DFT results

Compound & System & Theory & Remark & Result \\
\hline
amorphous Al2O3 on amorphous InGaZnO4 & model's 16 Zn atoms bonded to four O in the amorphous InGaZnO4 in a stack & PBEsol on HSE06 geometries & atoms' shifts narrowly missed their lab check; one small model of the interface & mean initial-state Zn 2p core-level shift (CLS), referenced to the average BE inside the a-InGaZnO$_4$ 0.05 eV; minimum initial-state ΔBE(Zn 2p) vs. mean line in the a-InGaZnO$_4$ interior -0.41 eV; upper end of the range of initial-state Zn 2p binding-energy shifts from the average line inside the a-InGaZnO$_4$ 0.49 eV \\
amorphous HfO2 on amorphous InGaZn4O7 & model's 8 Zn atoms bonded to five O in the amorphous InGaZn4O7 in a stack & PBEsol on HSE06 geometries & atoms' shifts narrowly missed their lab check; one small model of the interface & mean initial-state Zn 2p core-level shift (CLS), referenced to the average BE inside the a-InGaZn$_4$O$_7$ -0.28 eV; minimum initial-state ΔBE(Zn 2p) vs. mean line in the a-InGaZn$_4$O$_7$ interior -0.58 eV; upper end of the range of initial-state Zn 2p binding-energy shifts from the average line inside the a-InGaZn$_4$O$_7$ 0.05 eV \\
amorphous Al2O3 on ZnO(11-20) & model's 64 Zn atoms bonded to four O in the ZnO in a stack & PBEsol on HSE06 geometries & atoms' shifts narrowly missed their lab check; one small model of the interface & mean initial-state Zn 2p binding energy shift relative to the average in the ZnO interior 0.07 eV; min. initial-state Zn 2p CLS (vs. ZnO interior average) -0.27 eV; max. initial-state Zn 2p CLS (vs. ZnO-interior average) 0.59 eV \\